| crystal | case | theory | remark | energy of the transition state relative to the neutral dangling bond alone and HF in the gas [eV] |
|---|---|---|---|---|
| dangling orbital on indium coordinated by two As and one O in the vicinity of the interface that HfO₂ forms with the In-terminated (001) surface of InAs | 0.3 Å into the InAs from interface 1, the upper cation-terminated (001) face of InAs against HfO2, total charge 0, reaction: among the atoms of In• + HF, a step that breaks As-In and F-H and forms As-H | r2SCAN+rVV10 | one path at one site in one model; a more direct path may be much lower; not checked against measurements | 0.04 |